{"compound": "regular Ge-Ge bond plus F near the nitrided-GeO₂-on-Ge(001) interface", "system": "located in Ge, interface 2 at a distance of 1.1 Å", "method": "HISS", "remark": "one site in one model; the passivant doesn't stay bonded at the defect; the same calculation in HSE06 missed its lab check", "+1/-1 CTL with respect to the VBM of Ge [eV]": 0.53}
{"compound": "interstitial H near the interface of SiO2 on Ge(001)", "system": "2.4 Å into the amorphous SiO2 from interface 2, bonded to 1 O at charge +1, bonded to 1 H at charge -1", "method": "r2SCAN", "remark": "one site in one model; the defect moves or rebonds away from this site; its depth differs with its charge; the same calculation in HSE06 missed its lab check", "+1/-1 CTL with respect to the VBM of Ge [eV]": 0.14}